compound  system  functional  remark  0 K thermochemical threshold energy [eV]
gas-phase dissociative electron attachment e⁻ + SnMe3(NH2) → SnMe3 + NH2⁻  -  CCSD(T)//ωB97X-D3(BJ)  not checked against measurements  2.63
gas-phase dissociative electron attachment e⁻ + MeCpH → C5H5 (SMILES [C]1=CC=CC1) + CH3⁻  parent molecule: 1-methylcyclopentadiene  ωB97M-V//ωB97X-D3(BJ)  not checked against measurements  4.58
the gas-phase dissociative ionization e⁻ + CH2I2 → CHI2 + H⁺ + 2 e⁻  -  PBE0-D3(BJ)//ωB97X-D3(BJ)  -  17.56
gas-phase ion-pair formation e⁻ + ZnMe(CH2Ph) → ZnMe⁻ + CH2Ph⁺ + e⁻  -  r²SCAN-D4//ωB97X-D3(BJ)  not checked against measurements  9.01
the gas-phase dissociative electron attachment e⁻ + Si(iPr)Cl2 → SiCl2 + iPr⁻  -  ωB97M-V//ωB97X-D3(BJ)  not checked against measurements  1.90
gas-phase dissociative electron attachment e⁻ + GaCl2(NEtMe) → GaCl2⁻ + NEtMe  -  ωB97M-V//ωB97X-D3(BJ)  not checked against measurements  -0.01
gas-phase dissociative electron attachment e⁻ + Mo(MeCp)(CO)2 → Mo(CO)2⁻ + MeCp  -  ωB97M-V//ωB97X-D3(BJ)  not checked against measurements  3.36
gas-phase DI channel e⁻ + HfHCl2 → 2e⁻ + HfHCl⁺ + Cl  -  PBE0-D3(BJ)//ωB97X-D3(BJ)  not checked against measurements  12.53
the gas-phase dissociative electron attachment e⁻ + GeMe3Br → GeMe2Br⁻ + CH3  -  r²SCAN-D4//ωB97X-D3(BJ)  not checked against measurements  1.10
gas-phase dissociative ionization e⁻ + GaMe2(NSi2H6) → GaMe(NSi2H6) + CH3⁺ + 2 e⁻  -  PBE0-D3(BJ)//ωB97X-D3(BJ)  not checked against measurements  13.15
gas-phase dipolar dissociation e⁻ + SnBr → Sn⁺ + Br⁻ + e⁻  -  ωB97M-V//ωB97X-D3(BJ)  not checked against measurements  7.09
the gas-phase ion-pair formation e⁻ + RhCp(NCMe) → Rh(NCMe)⁺ (rearranged) + Cp⁻ + e⁻  NCMe: acetonitrile  PBE0-D3(BJ)//ωB97X-D3(BJ)  not checked against measurements  7.52